First-principles data

Task: estimate the PBEsol result for TiVO4 [Cmmm, no. 65].
Answer: net moment 0.2 μB per atom